Compound; Space group; System; Theory; Remark; Result
trigonal CsK5Bi2; P3m1; -; BLYP; doubtful: the gap is so narrow that the bands may be crossed or inverted; computed energy band gap 0.09 eV
trigonal Hf2Ti3N4; P-3m1; -; vdW-DF-cx; -; average DOS within approximately ±0.2 eV of the Fermi level 0.495 states/eV per atom
Be5Cu; F-43m; -; DFT-PBEsol; -; bulk modulus K 134 GPa
rhombohedral TiMo4; R-3m; -; WC; -; average DOS within approximately ±0.2 eV of the Fermi level 0.542 states/eV per atom
triclinic ZnCrP2O7; P1; -; DFT-r2SCAN; -; volume 11.1 Å3/atom
RhCuAl4; P4/mcc; -; DFT-r2SCAN; without LO-TO splitting; highest Γ-point phonon frequency 374 1/cm
monoclinic Li2AlCoO4; P2/m; -; DFT-PBEsol; -; "directionally averaged hole effective mass (harmonic mean) 3.374 mₑ; Voigt–Reuss–Hill shear modulus 101.1 GPa; Hill-averaged Young's modulus 248.4 GPa; Poisson's ratio (Hill) 0.228; longitudinal wave speed c_L in a polycrystal 8.195 km s⁻¹"
orthorhombic TiMo2; Cmmm; cell parameters taken from TiNb2; DFT-r2SCAN; -; computed energy band gap 0.00 eV
trigonal CPb3; P3m1; -; PET-MAD-S 1.6 (machine-learned potential); without LO-TO splitting; highest Γ-point phonon frequency 515 1/cm
LiICl2; P63/mmc; -; PET-OMat-S (machine-learned potential); without LO-TO splitting; highest Γ-point phonon frequency 287 1/cm
tetragonal MgCd4S3Te2; I-4m2; -; PET-OMat-S (machine-learned potential); -; volume 29.6 Å3/atom
monoclinic Pb3S2BrCl; Cm; -; rSCAN; -; conduction-band effective mass 0.34 mₑ
monoclinic CdCu2GeTeSe3; Cm; -; PET-OMat-S+D3(BJ) (machine-learned potential); -; "Voigt–Reuss–Hill shear modulus 19.90 GPa; Hill-averaged Young's modulus 53.72 GPa; Poisson's ratio (Hill) 0.350; longitudinal wave speed c_L in a polycrystal 3.846 km s⁻¹; S-wave velocity of the polycrystalline material 1.848 km s⁻¹; Debye temperature (elastic) 214.1 K"
monoclinic Si5Se7; C2/m; -; DFT (LDA); doubtful: it includes the strain energy of another functional's geometry; formation energy from the elements -0.16 eV/atom
orthorhombic Sc2NiSb; Amm2; -; MACE-MPA-0 (machine-learned potential); -; frequency of the lowest Γ-point optical mode (negative values denote imaginary frequencies) 93.40 1/cm
Sc2AlN3; Immm; -1% uniaxial strain along [001]; DFT-r2SCAN; without LO-TO splitting; highest Γ-point phonon frequency 648 1/cm